First-principles data

formula; space group; case; functional; remark; result
a-InZnO (In:Zn = 1:3); -; O atom (neighbours Zn at 1.99 Å (which has 3 O), Zn at 2.02 Å (4 O), In at 2.13 Å (6 O), In at 2.30 Å (6 O)), defect-free, melt-quenched sample 4, broadened by 1 eV, energy scale aligned to the experimental peak of ZnO; LAK with a full core hole on r2SCAN geometries; "such values missed their lab check; a learned potential made the glass"; "X-ray absorption onset E_onset at the O K edge (0.25 Mb criterion) 531.99 eV; centroid energy of the O K-edge absorption spectrum between 528 and 548 eV 538.21 eV; 1st peak energy in O K-XANES (of 2 peaks) 534.3 eV; O K-edge XAS peak position (peak 2 of 2) 539.1 eV"
bare TiN(100); -; "reaction BuNH2 → C4H10N* + H* (by N-H scission, with the H going to the surface's N; BuNH2 = butylamine), 1.16 nm² cell"; rev-vdW-DF2//r2SCAN+rVV10; r2SCAN+rVV10 missed its lab check on barriers; "ΔE‡ (from the adsorbed state) 1.06 eV; ΔETS (vs. separated reactants) -0.12 eV"
the gas-phase dissociative ionization e⁻ + AlMe(AsH3) → AlMe⁺ + AsH3 + 2 e⁻; -; -; PBE0-D3(BJ)//ωB97X-D3(BJ); not checked against measurements; thermochemical threshold at 0 K 7.79 eV
isolated neutral O–Ge diatomic system; -; lowest-energy state found, μ > 0 for Ge(δ+) polarity; scalar-relativistic r2SCAN; -; "permanent dipole moment (PDM) at R = 0.45 Å 3.53 D; permanent dipole moment (PDM) at R = 0.5 Å 1.13 D; permanent dipole moment (PDM) at R = 0.6 Å -3.87 D; permanent dipole moment (PDM) at R = 0.7 Å -3.36 D; permanent dipole moment (PDM) at R = 0.8 Å -2.19 D; permanent dipole moment (PDM) at R = 0.9 Å -0.96 D"
hydrogen-passivated (2×1) reconstruction of the silicon (001) surface, outside the reaction site; -; reaction SiCl4(g) → SiCl3* + Cl* (dissociative adsorption) at the two atoms of one dimer (bare Si and bare Si), slab model with a 2.36 nm² lateral cell; transition-state theory on HSE06-D3(BJ)//r2SCAN+rVV10 with a ωB97M-V cluster correction; r2SCAN+rVV10 missed its lab check on barriers; "lg(k/s⁻¹), adsorbed state → TS, at 800 °C 10.3; lg(k/s⁻¹), adsorbed state → TS, at 1000 °C 10.6"
hydroxylated (0001) surface of α-Al2O3 at a bridging OH coverage of 15.3 nm⁻²; -; "band of the bend of OH bonded to two Al and Hf (the 3rd highest in wavenumber of 3 such; 2 modes per cell) at the reacting site after the step O-H* + Hf(OMe)4 → O-Hf(OMe)3* + MeOH, computational cell 1.4 nm² in area"; DFT-PBEsol; "not checked against measurements; the product may have lower forms; less sure, as it couples to atoms that were held"; absolute IR intensity A per cell (E-field perpendicular to the surface) 8.4 km/mol
bare AlN(10-10); -; ordered monolayer of the thiol C8H18S (R-SH → RS* + H*, R = octyl, H* on a surface anion), 3.24 molecules per nm², 1 per cell; BEEF-vdW on rev-vdW-DF2 geometries; "this kind of calculation missed its lab check; such changes were mostly too negative"; work function change upon coating (vacuum level shift, no band bending) -0.80 eV
polar orthorhombic (Pca21) HfO2 with Si on 6.25% of the cation sites; -; clamped to the polar phase's (111) plane at +2% biaxial strain, in its own lowest orientation, one quasi-random Hf30Si2O64 cell; DFT-PBEsol; "not checked against measurements; the polar phase is strongly distorted; the best-oriented polar phase is strongly distorted"; total energy relative to the ferroelectric orthorhombic (Pca2_1) film 0.0 meV per formula unit
Hf5Si4; P41212; -; rev-vdW-DF2; not checked against measurements; "Gibbs formation energy at 200 °C, harmonic phonons -0.773 eV per atom; Gibbs formation energy at 300 °C, harmonic phonons -0.769 eV per atom; Gibbs formation energy at 400 °C, harmonic phonons -0.766 eV per atom"
TiC; Fm-3m; vacancy-mediated Cu diffusion, on the Ti sublattice, in a pair with one Ti vacancy; RPBE on r2SCAN geometries; "the same calculation in r2SCAN missed its lab check; a lower path may be missing"; activation energy of diffusion at a fixed vacancy concentration 1.96 eV
CF2⁻ production from C2F4 by gas-phase dissociative attachment (neutral fragment CF2); -; parent molecule: tetrafluoroethylene; CCSD(T)//ωB97X-D3(BJ); not checked against measurements; thermochemical threshold at 0 K 2.68 eV
a single Mo adatom on Fe(100); -; -; transition-state theory on RPBE; the same calculation in r2SCAN+rVV10 missed its lab check on barriers; "rate constant k_hop(25 °C) per path, easiest direction 1.2e+08 s⁻¹; rate constant k_hop(100 °C) per path, easiest direction 7.6e+08 s⁻¹; rate constant k_hop(250 °C) per path, easiest direction 6.5e+09 s⁻¹; rate constant k_hop(400 °C) per path, easiest direction 2.1e+10 s⁻¹"
rhombohedral LaAlO3; R-3c; vacancy of O, in its lowest form at each charge; hybrid DFT (HSE06); "rough, as the host's stress is far from linear; the supercell may bias an open shell's anisotropy; it may have changed its form; not checked against measurements"; formation energy at -2% (001) biaxial strain relative to the unstrained crystal, charge state +1, Fermi level at the valence band maximum -12 meV
Pt; Fm-3m; substitutional Sc; DFT-PBEsol; this method missed its lab check; "formation energy relative to the unstrained crystal at -1.5% hydrostatic volume strain 48 meV; formation energy relative to the unstrained crystal at +1.5% hydrostatic volume strain -50 meV; strain-induced change in formation energy, (111) biaxial strain of -2% 93 meV; strain-induced change in formation energy, (111) biaxial strain of +2% -6 meV; change in defect formation energy at -1% strain under uniaxial stress along [100] 6 meV; change in defect formation energy at +1% strain under uniaxial stress along [100] -5 meV"
interstitial Cl in amorphous In-Ga-Zn oxide (In:Ga:Zn = 5:1:3); -; at a site where it rests at charge -1 as a chloride ion, with Cl bonded to Zn at 2.54 Å, Zn at 2.54 Å, Zn at 2.62 Å, In at 2.93 Å, Fermi level at the conduction band minimum, against ½Cl2; HISS; "a learned potential made the glass; not checked against measurements; one site in one model"; E^f (q = -1) -1.39 eV
Zn-doped, O-deficient tetragonal HfO2 (P42/nmc) with Zn on 9.38% of cation sites and compensating vacancies on 4.69% of O sites; -; stress-free, Hf29Zn3O61 SQS supercell, one configuration; r2SCAN+rVV10; "not checked against measurements; the tetragonal cell is distorted, and is tetragonal only on average"; "pseudocubic lattice parameter, shortest axis 5.063 Å; bpc (apc ≤ bpc ≤ cpc) 5.074 Å; max(apc, bpc, cpc) 5.096 Å"
gas-phase reaction MoCp2H2 + NH3 → MoCp2H(NH2) + H2; -; -; r2SCAN-D4//PBE0-D3(BJ); "not checked against measurements; the barrier from the reactants' complex may be much higher"; HTS − ΣH(separated reactants) at 298 K, one step 236.8 kJ mol⁻¹
Si-terminated PtSi(011) bearing a SiH adlayer (axes b < a < c); -; slab area 1.58 × 10⁻¹⁴ cm² per cell; rev-vdW-DF2; -; "work function at a coverage of 7.6 per nm² 4.60 eV; mean net charge per adsorbate from Bader analysis, coverage 7.6 per nm² 0.24 e; work function at a coverage of 10.1 per nm² 4.69 eV; mean net charge per adsorbate from Bader analysis, coverage 10.1 per nm² 0.19 e; work function at a coverage of 11.4 per nm² 4.55 eV; mean net charge per adsorbate from Bader analysis, coverage 11.4 per nm² 0.19 e"
complex of Mg-for-Ga and Hf-for-Ga substitutions at a (10-10)-plane 180° domain wall in the wurtzite phase of GaN; -; zigzag IDB*, q = 0, defect sites (0.333, 0.667, 0) and (-0.333, 0.333, -0.5) in the nonpolar parent cell, 1 defect per 99 Å²; r2SCAN+rVV10; -; "minimum bond length at Mg in the minimum-energy configuration at the domain wall 2.02 Å; Bader charge of Mg at its most stable site at the domain wall 1.69 e; minimum bond length at Hf in the minimum-energy configuration at the domain wall 2.00 Å; Bader charge of Hf at its most stable site at the domain wall 2.34 e; distance from Mg to its nearest bonded neighbour in the preferred domain 2.02 Å; QTAIM (Bader) net charge of Mg in its favored domain 1.69 e"
interstitial H in a non-crystalline In-Ga-Zn mixed oxide (In:Ga:Zn = 1:4:1 by moles of metal); -; independent structural model 2 with 174 atoms; r2SCAN + transition-state theory; "a learned potential made the glass; not checked against measurements"; "ratio of proton to deuteron diffusivity at 100 °C 2.3; ratio of proton to deuteron diffusivity at 200 °C 1.8; ratio of proton to deuteron diffusivity at 300 °C 1.7; ratio of proton to deuteron diffusivity at 400 °C 1.6"
amorphous InGaZnO4 (cooled at 270 K/ps); -; "O atom (neighbours Zn at 1.93 Å (which has 4 O), Zn at 2.05 Å (4 O), In at 2.18 Å (6 O), In at 2.39 Å (6 O); 2.59 Å from the defect) at an O vacancy (charge 0; the missing O was bonded to 1 In, 1 Ga and 2 Zn; nearest metals Ga at 1.5 Å, Zn at 1.8 Å, In at 2.3 Å, Zn at 2.6 Å and Ga at 3.4 Å)"; LAK on r2SCAN geometries; "such values missed their lab check; a learned potential made the glass; the structure isn't a minimum in HSE06; includes a lasting rearrangement of the glass; the sign means little, as η is near 1"; "C_Q (e²qQ/h) of ¹⁷O -1.22 MHz; EFG asymmetry parameter η 0.98"
rutile SnO2; -; Mg on the Sn site, ground-state configuration in each charge state; DD-r2SCAN; not checked against measurements; "relaxation volume (charge state -1, electron reservoir at the VBM) 1.9 Å³; relaxation volume in charge state -1 with the Fermi level at the conduction band minimum -6.7 Å³"
amorphous HfO2 with 6.7 OH groups/nm²; -; C atom (bonded to 2 H, C and S) of intact adsorbed EtSH, coverage 0.84 × 10¹⁴ cm⁻²; PBEsol ΔSCF on r2SCAN+rVV10 geometries; "its lab check passed, but had no case like this; one small patch, and a learned potential made the glass"; C 1s core-level binding energy (CLBE, from the surface's pre-adsorption vacuum level, aligned to one measured peak) 290.33 eV
N dangling bond (backed by two Al and one Ga) near the interface of Si3N4 on the polar faces of Al0.25Ga0.75N; -; 0.8 Å into the Al0.25Ga0.75N from interface 2, the N face, (000-1), of Al0.25Ga0.75N against Si3N4, total charge 0, reaction: N• + H2 → N-H + H; HISS; "one path at one site in one model; the released atom ends up bonded, not free; not checked against measurements"; "apparent activation energy relative to the separated neutral dangling bond and gas-phase H2 0.43 eV; reaction energy referenced to isolated reactants, with the products fully separated -0.34 eV"
aqueous [Sr(C2H3O2)(H2O)8]⁺; -; "capped square antiprismatic, singlet, ligand bound by 1 carboxyl O; ligand, in any protonation state: acetate"; B3LYP-D4/C-PCM with no outer waters; -; "Sr–O(carboxyl) bond length 2.620 Å; shortest Sr–OH2 bond length 2.626 Å; longest Sr–OH2 bond length 2.786 Å"
amorphous InGaZnO_x (In/Ga/Zn molar ratio 1/2/1); -; "In atom (with a share of the trapped electrons; neighbours O at 2.10, 2.30, 2.37 and 2.59 Å; nearest metal In at 2.76 Å; 1.81 Å from the defect) at an O vacancy (charge 0; the missing O was bonded to 3 In; nearest metals In at 1.8 Å, In at 2.0 Å, In at 2.6 Å, Ga at 3.4 Å and Ga at 4.0 Å)"; HSE06 on r2SCAN geometries; "such values missed their lab check, which had only other elements; a learned potential made the glass; includes a lasting rearrangement of the glass"; "C_Q(¹¹⁵In) -386 MHz; EFG asymmetry parameter η 0.50"
a-InZnO (In:Zn = 1:1); -; "H atom (neighbours Zn at 1.61 Å (which has 3 O), Zn at 1.91 Å (4 O); nearest O at 2.67 and 2.73 Å) at an O vacancy holding two H (charge 0; as two H on metals; the missing O was bonded to 2 In and 1 Zn; nearest metals Zn at 1.9 Å, In at 2.0 Å, In at 2.1 Å, In at 3.1 Å and In at 3.4 Å)"; DFT (r2SCAN); "such values missed their lab check, which had only other elements; a learned potential made the glass; includes a lasting rearrangement of the glass"; "quadrupolar coupling C_Q(²H) 0.051 MHz; EFG asymmetry parameter η 0.51"
In3AlAs4; P-43m; Y on the Al site, chemically ordered alloy; DD-RSH-CAM; -; only stable charge state q 0.00 e
polar o-phase (Pca21) Hf0.75Zr0.25O2 containing uncompensated O vacancies at a site concentration of 6.25%; -; stress-free, Hf24Zr8O60 SQS supercell, one configuration; DFT (r2SCAN); not checked against measurements; "bulk modulus (Voigt–Reuss–Hill average) 205 GPa; shear modulus G (VRH) 108 GPa"
methylated amorphous SiO2 with 2.8 Si-CH3/nm² and 1.4 OH/nm² (model of SiOCH); -; acetic acid adsorbed, 1.45 nm² of surface per supercell; transition-state theory on optB88-vdW//r2SCAN+rVV10; "not checked against measurements; a lower, reacted state exists; one patch of a glass that a learned potential made; the slab may have a lower form"; "Arrhenius activation energy for molecular desorption (250 °C) 0.85 eV; log10 k_des (k_des in s⁻¹) for desorption of the intact molecule at 150 °C 7.0; log10 k_des (k_des in s⁻¹) for desorption of the intact molecule at 250 °C 8.9; log10 k_des (k_des in s⁻¹) for desorption of the intact molecule at 350 °C 10.2; log10 k_des (k_des in s⁻¹) for desorption of the intact molecule at 450 °C 11.1"
4H-SiC; P63mc; interstitial C, 4H polytype, charge -2, C1 symmetry, local vibrational mode: the 2nd highest of 2; DFT (r2SCAN); -; "¹²C→¹³C isotope shift of the harmonic frequency for the defect's C atom -12.0 cm-1; harmonic isotopic shift Δν relative to ¹²C on ¹³C labeling of a single site 1.47 Å from the C of the defect -16.8 cm-1"
the reaction ring-C5* → CCCCC* on Ru(10-15); -; ring-C5: a ring of bare carbon atoms; harmonic transition-state theory on RPBE//rev-vdW-DF2; -; "200 °C forward rate constant, log10(k/s⁻¹) 11.6; 300 °C forward rate constant, log10(k/s⁻¹) 12.0; 400 °C forward rate constant, log10(k/s⁻¹) 12.2; lg(k_rev/s⁻¹) at 300 °C -4.0"